First-principles data

gas-phase reaction Si(CH3)2(N(CH3)2)2 + Si(OH)(NH2)3 → Si(CH3)2(N(CH3)2)(OSi(NH2)3) + HN(CH3)2, second reactant: a molecular model of a silanol on nitride; surface modeled: silicon nitride by ωB97X-D3(BJ) → r_Si–O (new bond in product 1) 1.64 Å, Mayer bond index for the Si-O bond formed in the first product 1.13, Hirshfeld (stockholder) charge on the silicon atom at the site of reaction in the first product 0.47 e, H-N bond length in the second product (bond formed by the reaction) 1.01 Å, Mayer bond order (MBO) of the newly formed H–N bond in the second product 0.98
third transition state in the aqueous cleavage of the Si-O bond of Si(OSiH3)2F-OSiH3 (a cluster model of SiO2) by water (helped by NH4⁺), 3 further explicit waters, etchant at 1 mol/L, associative path; at this point: H transfer by B3LYP-D4/C-PCM → length of the Si–O bond to the leaving group 1.850 Å, magnitude of the imaginary vibrational frequency 518 cm^-1
third transition state in the aqueous cleavage of the Si-O bond of Si(OH)F2-OSiH3 (a cluster model of SiO2) by HF2⁻ with NH4⁺, 3 further explicit waters, etchant at 1 mol/L, its parts already together, associative path; at this point: 2 H transfers by B3LYP-D4/C-PCM → length of the Si–O bond to the leaving group 1.793 Å, magnitude of the imaginary vibrational frequency 668 cm^-1
first transition state in the aqueous cleavage of the Si-O bond of Si((CH2)3NH2)(OH)2-OSiH3 (a cluster model of a low-k film or a silane's monolayer) by water, 3 further explicit waters, in pure water, associative path; at this point: Si-O forms by B3LYP-D4/C-PCM → length of the Si–O bond to the leaving group 1.698 Å, magnitude of the imaginary vibrational frequency 108 cm^-1, r(Si–O, forming) 2.235 Å, angle between the forming bond and the leaving-group bond 174 °
the second transition state in the aqueous cleavage of the Si-O bond of Si(OSi(OH)3)2F-OSi(OH)3 (a cluster model of SiO2) by HF with H3O⁺, 3 further explicit waters, etchant at 1 mol/L, its parts already together, associative path; at this point: Si-O breaks and H transfer by B3LYP-D4/C-PCM → length of the Si–O bond to the leaving group 1.861 Å, magnitude of the imaginary vibrational frequency 396 cm^-1
the first intermediate in the aqueous cleavage of the Si-O bond of SiF3-OB(OH)2 (a cluster model of borosilicate glass) by water, 3 further explicit waters, in pure water, associative path; at this point: adduct by B3LYP-D4/C-PCM → length of the Si–O bond to the leaving group 1.627 Å
second intermediate in the aqueous cleavage of the Si-O bond of Si(OH)3-OSi(OH)F2 (a cluster model of SiO2) by water (helped by H3PO4), 3 further explicit waters, etchant at 1 mol/L, associative path; at this point: adduct by B3LYP-D4/C-PCM → length of the Si–O bond to the leaving group 1.782 Å
first intermediate species in the mechanism by which OH⁻ splits the Si–O linkage of SiF3–OSi(OH)3 (a molecular cluster model of SiO2) in water, 3 further explicit waters, etchant at 1 mol/L, associative path; at this point: adduct by B3LYP-D4/C-PCM → length of the Si–O bond to the leaving group 1.641 Å
the second transition state in the aqueous cleavage of the Si-O bond of Si(OSiH3)(OH)2-OSiH3 (a cluster model of SiO2) by F⁻, 3 further explicit waters, etchant at 1 mol/L, associative path; at this point: Si-O breaks by B3LYP-D4/C-PCM → length of the Si–O bond to the leaving group 2.429 Å, magnitude of the imaginary vibrational frequency 113 cm^-1
the fourth transition state in the aqueous cleavage of the Si-O bond of Si(OH)3-OSi(OH)3 (a cluster model of SiO2) by acid hydrolysis with H3O⁺, 4 further explicit waters, etchant at 1 mol/L, associative path; at this point: Si-O breaks by B3LYP-D4/C-PCM → length of the Si–O bond to the leaving group 2.185 Å, magnitude of the imaginary vibrational frequency 91 cm^-1
third transition state in the aqueous cleavage of the Si-O bond of SiF3-OSi(OH)3 (a cluster model of SiO2) by H3PO4 with H3O⁺, 3 further explicit waters, etchant at 1 mol/L, its parts already together, associative path; at this point: H transfer by B3LYP-D4/C-PCM (remark: a structure keeps a stray imaginary mode; the vibrations don't confirm a saddle) → length of the Si–O bond to the leaving group 1.827 Å, magnitude of the imaginary vibrational frequency 27 cm^-1
first intermediate species in the mechanism by which HF2⁻ splits the Si–O linkage of Si(OSiH3)2F–OSiH3 (a molecular cluster model of SiO2) in water, 3 further explicit waters, etchant at 1 mol/L, associative path; at this point: adduct by B3LYP-D4/C-PCM → length of the Si–O bond to the leaving group 1.676 Å
first intermediate species in the mechanism by which H2PO4⁻ splits the Si–O linkage of Si(OH)3–OSiH3 (a molecular cluster model of SiO2) in water, 3 further explicit waters, etchant at 1 mol/L, associative path; at this point: adduct by B3LYP-D4/C-PCM → length of the Si–O bond to the leaving group 1.743 Å
protonolysis reaction SiH3N(CH3)2(g) + CH3OH(g) → SiH3OCH3(g) + HN(CH3)2(g) by ωB97X-D3(BJ) → r_Si–O (new bond in product 1) 1.65 Å, Mayer bond index for the Si-O bond formed in the first product 1.13, q_Hirshfeld(Si) in product 1 0.38 e, H-N bond length in the second product (bond formed by the reaction) 1.01 Å, Mayer bond order (MBO) of the newly formed H–N bond in the second product 0.98
the first transition state in the aqueous cleavage of the Si-O bond of SiF2-O in the ring SiF2O(SiH2O)3 (a cluster model of SiO2) by HF, 3 further explicit waters, etchant at 1 mol/L, associative path; at this point: Si-F forms and H transfer by B3LYP-D4/C-PCM → length of the Si–O bond to the leaving group 1.611 Å, magnitude of the imaginary vibrational frequency 169 cm^-1, r(Si–F, forming) 2.346 Å, angle between the forming bond and the leaving-group bond 79 °
third transition state in the aqueous cleavage of the Si-O bond of Si(OSiH3)F2-OSiH3 (a cluster model of SiO2) by water (helped by F⁻), 3 further explicit waters, etchant at 1 mol/L, associative path; at this point: Si-O breaks and H transfer by B3LYP-D4/C-PCM → length of the Si–O bond to the leaving group 2.302 Å, magnitude of the imaginary vibrational frequency 143 cm^-1
first transition state in the aqueous cleavage of the Si-O bond of Si(OSiH3)(OH)2-OSiH3 (a cluster model of SiO2) by OH⁻ with N(CH3)4⁺, 3 further explicit waters, etchant at 1 mol/L, its parts already together, associative path; at this point: Si-O forms and H transfer by B3LYP-D4/C-PCM → length of the Si–O bond to the leaving group 1.644 Å, magnitude of the imaginary vibrational frequency 176 cm^-1, r(Si–O, forming) 2.416 Å, angle between the forming bond and the leaving-group bond 83 °
TS2 of the aqueous SiF3-OSiH3 + H2O reaction assisted by NH3 (Si–O cleavage, cluster model of SiO2), 3 further explicit waters, etchant at 1 mol/L, associative path; at this point: 2 H transfers by B3LYP-D4/C-PCM → length of the Si–O bond to the leaving group 1.650 Å, magnitude of the imaginary vibrational frequency 445 cm^-1
second intermediate along the pathway by which NH3 breaks the Si–O bond of SiF3-OSi(OH)3 (a cluster representing SiO2) in water, 3 further explicit waters, etchant at 1 mol/L, associative path; at this point: adduct by B3LYP-D4/C-PCM → length of the Si–O bond to the leaving group 1.707 Å, new-bond length d(Si–N) 1.958 Å, angle between the newly bound group and the leaving group at the reaction center 179 °
aqueous Si(OH)-O at a corner of the prism Si6O9, on the edge between its two triangles, whose other corners bear H, bond at the dash intact, prior to any attack by B3LYP-D4/C-PCM → length of the Si–O bond to the leaving group 1.629 Å
second activated complex formed as F⁻ breaks the Si–O bond of Si(OH)2F-OSi(OH)3 (a cluster mimicking SiO2) in aqueous solution, 3 further explicit waters, etchant at 1 mol/L, associative path; at this point: Si-O breaks by B3LYP-D4/C-PCM → length of the Si–O bond to the leaving group 2.574 Å, magnitude of the imaginary vibrational frequency 73 cm^-1
second transition state in the aqueous cleavage of the Si-O bond of SiF3-OSiH3 (a cluster model of SiO2) by water (helped by ethylenediamine), 3 further explicit waters, etchant at 1 mol/L, associative path; at this point: Si-O forms and H transfer by B3LYP-D4/C-PCM → length of the Si–O bond to the leaving group 1.723 Å, magnitude of the imaginary vibrational frequency 89 cm^-1, r(Si–O, forming) 2.926 Å, angle between the forming bond and the leaving-group bond 89 °
intermediate in the aqueous cleavage of the Si-O bond of Si(OSiH3)2(OH)-OSiH3 (a cluster model of SiO2) by F⁻ with NH4⁺, 3 further explicit waters, etchant at 1 mol/L, its parts already together, associative path; at this point: adduct by B3LYP-D4/C-PCM → length of the Si–O bond to the leaving group 1.774 Å, new-bond length d(Si–F) 1.726 Å, angle between the newly bound group and the leaving group at the reaction center 179 °
third intermediate in the aqueous cleavage of the Si-O bond of Si(OH)2-O in the ring Si(OH)2O(Si(OH)2O)3 (a cluster model of SiO2) by water, 3 further explicit waters, in pure water, associative path; at this point: adduct by B3LYP-D4/C-PCM → length of the Si–O bond to the leaving group 2.031 Å
the second transition state in the aqueous cleavage of the Si-O bond of Si(OH)3-OSiH3 (a cluster model of SiO2) by water (helped by H3PO4), 3 further explicit waters, etchant at 1 mol/L, associative path; at this point: H transfer by B3LYP-D4/C-PCM → length of the Si–O bond to the leaving group 1.744 Å, magnitude of the imaginary vibrational frequency 531 cm^-1
the first transition state in the aqueous cleavage of the Si-O bond of Si(OH)F2-OSiH3 (a cluster model of SiO2) by water (helped by ethylenediamine), 3 further explicit waters, etchant at 1 mol/L, associative path; at this point: Si-O forms and H transfer by B3LYP-D4/C-PCM → length of the Si–O bond to the leaving group 1.659 Å, magnitude of the imaginary vibrational frequency 387 cm^-1, r(Si–O, forming) 1.987 Å, angle between the forming bond and the leaving-group bond 86 °
the first transition state in the aqueous cleavage of the Si-O bond of Si(OH)3-OSn(OH)3 (a cluster model of a silicate of Sn) by water (helped by H3PO4), 3 further explicit waters, etchant at 1 mol/L, associative path; at this point: Si-O forms by B3LYP-D4/C-PCM → length of the Si–O bond to the leaving group 1.632 Å, magnitude of the imaginary vibrational frequency 97 cm^-1, r(Si–O, forming) 2.212 Å, angle between the forming bond and the leaving-group bond 83 °
TS2 for Si–O bond cleavage in Si(OH)3-OSi(OH)3 (SiO2 cluster model) by aqueous HF2⁻, 3 further explicit waters, etchant at 1 mol/L, associative path; at this point: H transfer by B3LYP-D4/C-PCM → length of the Si–O bond to the leaving group 1.894 Å, magnitude of the imaginary vibrational frequency 103 cm^-1
gas-phase reaction Si(OCH3)3(CH2CH2CH3) + SiH3NHSiH3 → Si(OCH3)2(N(SiH3)2)(CH2CH2CH3) + CH3OH, second reactant: a molecular model of an imide bridge; surface modeled: silicon nitride by ωB97X-D3(BJ) → distance between the Si and O atoms of the reacting bond in the first reactant 1.64 Å, BO_Mayer(Si–O) of the reacting bond in reactant 1 1.21, atomic charge of Si in the first reactant from Hirshfeld population analysis 0.51 e, internuclear distance of the reacting H–N bond in the second reactant 1.01 Å, MBO of the reacting H–N bond in reactant 2 0.91
Si(OH)3-OSi(OH)3 cluster model of SiO2 at the first transition state of silicon–oxygen bond scission by HF2⁻ in water, 2 further explicit waters, etchant at 1 mol/L, associative path; at this point: Si-F forms by B3LYP-D4/C-PCM → length of the Si–O bond to the leaving group 1.639 Å, magnitude of the imaginary vibrational frequency 174 cm^-1, r(Si–F, forming) 2.181 Å, angle between the forming bond and the leaving-group bond 85 °
fifth transition state in the aqueous cleavage of the Si-O bond of SiF3-OSi(NH2)3 (a cluster model of silicon oxynitride) by HF2⁻, 3 further explicit waters, etchant at 1 mol/L, associative path; at this point: Si-F forms by B3LYP-D4/C-PCM → length of the Si–O bond to the leaving group 1.676 Å, magnitude of the imaginary vibrational frequency 86 cm^-1, r(Si–F, forming) 2.782 Å, angle between the forming bond and the leaving-group bond 76 °
second intermediate in the aqueous cleavage of the Si-O bond of SiF3-OSi(NH2)3 (a cluster model of silicon oxynitride) by water, 3 further explicit waters, in pure water, associative path; at this point: adduct by B3LYP-D4/C-PCM → length of the Si–O bond to the leaving group 1.651 Å